* amorphous Si₃N₄ with NH₂ and NH surface densities of 4.3 and 4.3 nm⁻², respectively, surface N atom (bonded to H and Si, and to Hf of the adsorbate; 0.9 Å below the adsorbate-free surface's top heavy atom) beside the adsorbed product of the step N-H* + HfCl4 → N-HfCl3* + HCl, adsorbed at an areal density of 0.86/nm²: r2SCAN+rVV10 (remark: one small patch, and a learned potential made the glass; the surface is metastable, as it has a lower form; the product may have lower forms) d(N–H) 1.01 angstrom, d(N–Si) 1.70 angstrom, surface–adsorbate N–Hf bond length 2.04 angstrom
* amorphous InGaZnO4 (cooled at 270 K/ps), O atom (neighbours Ga at 1.88 Å (which has 4 O), In at 2.18 Å (6 O), In at 2.26 Å (5 O), In at 2.29 Å (5 O); 2.72 Å from the defect) at an O vacancy (charge 0; the missing O was bonded to 2 In and 2 Zn; nearest metals Zn at 1.5 Å, Zn at 1.9 Å, In at 1.9 Å, In at 2.4 Å and Ga at 3.5 Å), 1 eV broadening, energy scale calibrated to ZnO's measured peak: r2SCAN with half a core hole (remark: such values missed their lab check; a learned potential made the glass) photon energy at which the O K-edge absorption cross section first reaches 0.25 Mb 531.86 eV, O K-edge XAS centroid (528–548 eV) 538.37 eV, O K-edge NEXAFS peak position (1st of 2) 533.4 eV, energy of the 2nd of 2 peaks in the O K-edge XANES 537.5 eV
* the reaction Ti(N(CH3)2)(NH3)* → Ti(NH3)* + N(CH3)2* on N/Ti-terminated TiN(100): optB88-vdW//rev-vdW-DF2 (remark: the same calculation in rev-vdW-DF2 missed its lab check; only an estimate, as no saddle converged; the top lies below the separated reactants or products) intrinsic activation energy of the surface step, from the adsorbed reactant 1.02 eV
* F⁺ fragment ion production via e⁻ + MoHF₃ → MoHF₂ + F⁺ + 2e⁻ in the gas phase: CCSD(T)//ωB97X-D3(BJ) (remark: not checked against measurements) thermochemical threshold at 0 K 22.50 eV